With LAK + Landauer transport, we obtain for the fcc Rh(111) / 4 atomic planes of rock-salt HfN(001) / fcc Rh(111) junction (listed from the bottom up, matched at 5:3:5 surface cells, strained by up to 1.9%, each crystal's close-packed rows turned from the last one's by 14° then 14°, the two leads twinned) (remark: the same calculation in r2SCAN missed its lab check on sharp joins of pure metals; an idealized interface) a Sharvin-corrected specific resistance of 26.5 fΩ m², a mean electron reflectance of 98.3 % and a Landauer–Büttiker conductance per unit area of 0.03709 ×10¹⁵ S/m². Calculations on the SnSe2 (top)/HfSe2 (bottom) bilayer with antiparallel alignment and AbC AcB stacking (registry given bottom first, anions in caps, strained to a shared lattice constant a) with HSE06 on r²SCAN+rVV10 geometries (remark: not checked against measurements) yield a calculated VBM–CBM gap of 1.2 eV. With RPBE, we obtain for trigonal SiO2 (P3121, #152) (α-quartz phase, sheared on the (10-11) plane in the [-12-10] direction, remaining stresses relaxed to zero) (remark: the indices depend on the axes' setting, which may be turned 180° about c from the usual one) a Cauchy shear stress τ under 1.4% shear deformation of 0.90 GPa, a Cauchy shear stress τ under 3.5% shear deformation of 2.24 GPa, a Cauchy shear stress τ under 5.2% shear deformation of 3.33 GPa and a Cauchy shear stress τ under 6.1% shear deformation of 3.83 GPa. Calculations on the etch step (*Si)2(*SiCl)Si• + C2F6(g) → (*Si)2(*SiCl)SiF + CF3(CF2)(g) (the dangling bond taking F from C2F6) on Si(100)-(2×1) passivated with one Cl per dimer atom (two per dimer) (1.18 nm^2 surface supercell) with RPBE//r²SCAN+rVV10 (remark: r2SCAN+rVV10 missed its lab check on barriers; semilocal DFT tends to lower or remove radicals' barriers) yield an energy barrier from the adsorbed state of 0.93 eV, a TS energy relative to separated reactants of 1.14 eV, a reverse activation barrier relative to the adsorbed products of 1.45 eV and an Ea,overall (largest rise from any state to a later one, incl. desorption) of 1.14 eV. With ωB97M-V//ωB97X-D3(BJ), we obtain for the gas-phase dissociative electron attachment e⁻ + Si2H6 → Si2H5 + H⁻ (remark: not checked against measurements) a minimum energy thermochemically required for the reaction at 0 K of 3.03 eV. With r²SCAN+rVV10 on r²SCAN geometries, we obtain for a single interstitial Mo atom in a-Ta2O5 (defect charge 0, energetically preferred site of each cell, arithmetic mean over cells) (remark: not checked against measurements; a learned potential made the glass) a solution energy referenced to bulk Mo of 2.46 eV and a solution energy relative to a free molybdenum atom of -3.52 eV. With ωB97M-V//ωB97X-D3(BJ), we obtain for the reaction Si2H5(g) + e⁻ → SiH2⁻(g) + SiH3(g) (remark: not checked against measurements) a minimum energy thermochemically required for the reaction at 0 K of 1.33 eV. With r²SCAN molecular dynamics, we obtain for the recoil ejection of GeH2 from the surface of Si0.5Ge0.5(100)-(2×1), with one H on each dimer atom, then modified (added HF: 3.3 per nm²) (kick along the outward normal to the group GeH2 as a whole, which has 2 Ge-Si bonds to the surface and whose Ge lies 3.16 Å below the highest atom, 1.22 nm² cell at 0 K, one trajectory after a recoil of 6.368 eV) a force on the GeH2 group directed back towards the surface at 309.34 fs of 0.03 eV/Å, a force on the GeH2 group directed back towards the surface at 405.34 fs of 0.04 eV/Å, a force on the GeH2 group directed back towards the surface at 510.34 fs of 0.03 eV/Å and a force on the GeH2 group directed back towards the surface at 627.34 fs of 0.02 eV/Å. With optB88-vdW//r²SCAN+rVV10, we obtain for the reaction HfCp2Me2 → Hf(C5H5)Me2* + C5H5* (HfCp2Me2 = bis(cyclopentadienyl)dimethylhafnium) on clean Ru(0001) (simulation cell cross-section 1.01 nm²) (remark: not checked against measurements) a final-state energy with products adsorbed, relative to reactants at infinite separation of -3.10 eV. With r²SCAN, we obtain for an ordered alloy with Sc on 1 of 6 Al sites in AlN (P63mc, #186) (wurtzite phase, neutral Al5ScN6 cell with P31m symmetry, under uniaxial tensile stress in the [0001] direction) an energy relative to the unstrained structure at 15% tensile strain of 197.6 meV/atom, an energy relative to the unstrained structure at 16% tensile strain of 220.3 meV/atom and an energy relative to the unstrained structure at 17.5% tensile strain of 257.3 meV/atom. Calculations on O interstitial in 3:2:1 (In:Ga:Zn) amorphous In-Ga-Zn oxide (at a site where it rests at charge 0 as a peroxide ion, with O bonded to In at 2.14 Å, In at 2.14 Å, and O bonded to Zn at 1.96 Å, In at 2.24 Å, Zn at 2.30 Å) with DD-PBE0 (remark: a learned potential made the glass; not checked against measurements, and a related check on crystals missed; one site in one model) yield a (0/2-) charge transition level below the CBM of 1.43 eV and a (0/2-) charge transition level above the VBM of 1.84 eV. With HSE06, we obtain for orthorhombic Pca2_1 HfO2:Si with Si on 6.25% of cation sites and the dopants put into adjacent cation planes in turn, the planes normal to the polar phase's c axis (zero external stress, Hf30Si2O64 periodic cell, one domain, index 1 for the long axis and 3 for the polar axis, pointing along P relative to fluorite) (remark: not checked against measurements) a clamped-film piezoelectric coefficient d33,f along c of -3.92 pm/V. Calculations on an O atom (bonded to 1 In, 1 Ga and 1 Zn; 2.95 Å from the defect) at an O vacancy holding one H (charge +1; as H on metal; the missing O was bonded to 3 In; nearest metals In at 2.0 Å, In at 2.1 Å, In at 2.3 Å, Zn at 3.1 Å and In at 3.1 Å) in non-crystalline InGaZnO4 with LAK on r²SCAN geometries (remark: such values missed their lab check; a learned potential made the glass) yield a ¹⁷O quadrupole coupling C_Q (eQV_zz/h) of 4.26 MHz. With harmonic transition-state theory on rev-vdW-DF2, we obtain for the reaction BH2OH* → BHOH* + H* on Mo(110) (remark: this method missed its lab check on barriers) a log10 of the rate constant of the forward reaction in s⁻¹ at 200 °C of 10.6, a log10 of the rate constant of the forward reaction in s⁻¹ at 300 °C of 11.1, a log10 of the rate constant of the forward reaction in s⁻¹ at 400 °C of 11.4, a log10 of the reverse rate constant in s⁻¹ at 300 °C, per site at unit coverages of 8.8 and a reactive sticking coefficient at 300 °C (log10) of 0.0. With rev-vdW-DF2, we obtain for the dissociation of adsorbed cyclo[CH2CH2CHCHCH] into adsorbed CpH and H on the Al/Rh-terminated RhAl(110) surface (remark: not checked against measurements) a reaction energy with each species adsorbed separately of -0.40 eV. Calculations on the etch step *ReBr2 + *Br → ReBr3(g) (the Re is an adatom, and takes Br from the terrace) on (0001) surface of rhenium carrying 3.8 Br per nm² on the terrace (1.05 nm^2 surface supercell) with RPBE//r²SCAN+rVV10 (remark: not checked against measurements) yield a ΔE_rxn with the product adsorbed in its lowest-energy form found of 0.42 eV. With DD-r²SCAN, we obtain for arsenic on the oxygen site in monoclinic HfO2 (P21/c, #14) (on O bonded to 3 Hf at 2.08 Å on average, magnetization 1 μB per cell at charge 0 and 0 μB per cell at charge -1) (remark: one charge is never the lowest (negative U); such values missed their lab check) an emission FWHM at 0 K for electron capture in charge state 0 of 0.50 eV. With scalar-relativistic ωB97M-V, we obtain for an isolated neutral P–Y atom pair (head-on approach along the lowest potential curve found, at the stated c.m. energy) (remark: not checked against measurements) a distance of closest approach at 1000 eV of 0.524 angstrom and a distance of closest approach at 3000 eV of 0.3488 angstrom. Calculations on the gas-phase dissociative ionization e⁻ + Ba(OH) → Ba + OH⁺ + 2 e⁻ with B2GP-PLYP-D3(BJ)//ωB97X-D3(BJ) (remark: not checked against measurements) yield a minimum energy thermochemically required for the reaction at 0 K of 17.39 eV. Calculations on the aqueous conversion of [Zn(CHO2)(H2O)5]⁺ (octahedral, singlet, ligand bound by 1 carboxyl O) to [Zn(CHO2)(H2O)3]⁺ (trigonal bipyramidal, singlet, ligand bound by 2 carboxyl O) (balanced by liquid water; ligand, in any protonation state: formate) with PBE0-D3(BJ)/SMD//B3LYP-D4 with no outer waters (remark: not checked against measurements) yield a standard free energy change ΔG° at 25 °C of 9.2 kJ/mol. Calculations on a vacancy of Ge in unsupported monolayer GeSe in the puckered phase with HSE06 (remark: an unsure charge correction; such values missed their lab check) yield a (2+/0) charge transition level above the VBM of -0.26 eV, a (2+/0) charge transition level below the CBM of 2.17 eV, an ε(+2/0) − E_vac of -5.38 eV, a (0/2-) charge transition level above the VBM of 1.14 eV, a (0/2-) charge transition level below the CBM of 0.76 eV and an ε(0/-2) − E_vac of -3.97 eV. With transition-state theory on HSE06-D3(BJ)//r²SCAN+rVV10, we obtain for the reaction N-SiH2(NEt2)* + N → N-SiH2(NEtCHMe)* + NH (hydrogen abstraction by a radical; following N-H* + SiH2(NEt2)2 → N-SiH2(NEt2)* + HNEt2; the grafted Si is bonded to one NH of the surface) on (0001)-oriented beta-Si3N4 with surface concentrations of 6.0 NH2/nm2 and 6.0 NH/nm2 (slab area 1.50 nm² per cell) (remark: not checked against measurements) a log10 of the gas-surface reaction rate per available site (s⁻¹) at a reactant partial pressure of 1 Torr and 100 °C of 0.8, a log10 of the gas-surface reaction rate per available site (s⁻¹) at a reactant partial pressure of 1 Torr and 200 °C of 1.7, a log10 of the gas-surface reaction rate per available site (s⁻¹) at a reactant partial pressure of 1 Torr and 300 °C of 2.3 and a log10 of the gas-surface reaction rate per available site (s⁻¹) at a reactant partial pressure of 1 Torr and 400 °C of 2.8. Calculations on the third intermediate in the aqueous cleavage of the Si-Sn bond of SiF3-SnH3 (a cluster model of SiGeSn) by water (3 further explicit waters, in pure water, associative path; at this point: with the bond broken and a new group on the center) with B3LYP-D4/C-PCM yield a Si-Sn bond distance (bond to the leaving group) of 4.628 angstrom, a new-bond length d(Si–O) of 1.582 angstrom and an angle between the newly formed bond and the leaving-group bond of 92 °. Calculations on the initial uptake of bis(cyclopentadienyl)ruthenium with no inhibitor on bare Cu(111) surface versus a methylated amorphous SiO2 surface used to model SiOCH, with 2.8 Si-CH3 and 1.4 OH per nm² (precursor pressure at the surface 10 Pa) with transition-state theory on r²SCAN+rVV10 (no better than guessing on published processes) (remark: this method missed its lab check on sticking probabilities; first steps on ideal surfaces, not a film's selectivity; one patch of a glass that a learned potential made; the slab may have a lower form; this approach missed its lab check on selectivity; uptake on Cu(111) may be too high; uptake on SiOCH may be too low) yield a log10 of the Cu(111)/SiOCH uptake rate ratio at 150 °C of 18.2, a log10 of the Cu(111)/SiOCH uptake rate ratio at 250 °C of 14.0 and a log10 of the Cu(111)/SiOCH uptake rate ratio at 350 °C of 11.1. With ωB97M-V/C-PCM//B3LYP-D4, we obtain for the aqueous cleavage of the Si-O bond of Si(OSi(OH)3)2(OH)-OSi(OH)3 (a cluster model of SiO2) by HF with H3O⁺ (explicit solvation by 3 extra waters, 1 molar etchant in preassociated form, associative channel) (remark: this method missed its lab check) a G(reactant complex) − G(separated reactants) at 25 °C of 32.7 kJ/mol, a Gibbs free energy difference ΔG at 25 °C of transition state 1 (Si-F formation accompanied by H transfer) with respect to the sum of the isolated reactants of 61.0 kJ/mol, a free energy of the adduct intermediate relative to the isolated reactants at 25 °C of 48.5 kJ/mol, a G(TS2) − G(separated reactants) for Si–O bond breaking with H transfer at 25 °C of 69.7 kJ/mol and a product-complex free energy at 25 °C, referenced to the free reactants of 15.6 kJ/mol. Calculations on delta-TiN with TASK (remark: not checked against measurements) yield a Sharvin conductance per unit area through the (001) plane of 1.13 ×10¹⁵ S/m², a Sharvin conductance per unit area through the (110) plane of 1.26 ×10¹⁵ S/m², a Sharvin conductance per unit area through the (111) plane of 1.32 ×10¹⁵ S/m² and an average Sharvin conductance per unit area over all plane orientations of 1.25 ×10¹⁵ S/m². Calculations on an O atom (neighbours Ga at 1.82 Å (which has 4 O), Zn at 1.93 Å (4 O), Zn at 1.97 Å (4 O); 3.84 Å from the defect) at an O vacancy holding one H (charge -1; as H on metal; the missing O was bonded to 2 In and 1 Ga; nearest metals Ga at 1.8 Å, In at 2.2 Å, In at 2.4 Å, Ga at 3.4 Å and Zn at 3.5 Å) in non-crystalline In–Ga–Zn oxide with [In]:[Ga]:[Zn] = 3:1:2 with r²SCAN ΔSCF (remark: not checked against measurements; a learned potential made the glass; it may ionize in a larger cell; metals trap two of the electrons, and in HSE06 such forms are almost never as stable as charge +1; without the cell's charged background, about 0.2 eV higher per unit of positive charge) yield an O 1s XPS binding energy shift vs. the mean over O atoms in the defect-free film of -0.26 eV. Calculations on a free-standing 0.72 nm thick (100) film of NiAl (Pm-3m) (5 atomic layers, both faces Al-terminated, with 6.1 Cl atoms/nm² adsorbed in an ordered layer on the top face, 300 K, current along [011]) with RPBE on rescaled r²SCAN geometries (remark: not checked against measurements) yield a ballistic conductance per unit width at E − EF = -0.2 eV of 9.14 G₀/nm, a ballistic conductance per unit width at E − EF = -0.1 eV of 8.62 G₀/nm, a ballistic conductance per unit width at E − EF = +0.1 eV of 8.62 G₀/nm and a ballistic conductance per unit width at E − EF = +0.2 eV of 9.25 G₀/nm. Calculations on the product complex of the gas-phase ligand exchange GeCl4 + Al(CH3)3 → GeCl3CH3 + Al(CH3)2Cl (singlet) with PW6B95-D3(BJ)//ωB97X-D3(BJ) (remark: not checked against measurements) yield an enthalpy minus the summed enthalpies of the isolated reactants, all at 298 K of -160.7 kJ/mol. With r²SCAN, we obtain for the 18 non-hydroxyl O atoms (those within 4 Å of the defect) at an O vacancy holding two H (charge +2; as one H on metal and a hydroxyl; the missing O was bonded to 1 In and 3 Zn; nearest metals Zn at 1.8 Å, In at 2.0 Å, Zn at 2.4 Å, Zn at 2.4 Å and In at 3.6 Å) in non-crystalline In–Ga–Zn oxide with [In]:[Ga]:[Zn] = 5:1:6 (remark: not checked against measurements; a learned potential made the glass; includes a lasting rearrangement of the glass; without the cell's charged background, about 0.2 eV higher per unit of positive charge) an average O 1s XPS binding-energy shift (initial-state approximation, referenced to the same atoms without the defect) of 0.11 eV. Calculations on diffusion of the Co vacancy along the coincidence interface of Si-terminated CoSi2(111) with Ru(0001) (7:13 surface unit cells, twist angle 5.2°, in-plane strain in Ru of 2% and 2%) with RPBE (remark: the same calculation in r2SCAN missed its lab check; an idealized interface) yield an energy change on moving the defect from bulk CoSi2 to the boundary (negative if energetically favourable) of -0.47 eV. With r²SCAN, we obtain for a random diamond-cubic Ge0.75Sn0.25 alloy a lattice parameter (a) of 5.904 angstrom, an average Ge-Ge bond length, d_avg of 2.492 angstrom, a mean Ge-Sn bond distance of 2.627 angstrom and an average Sn-Sn bond length, d_avg of 2.768 angstrom.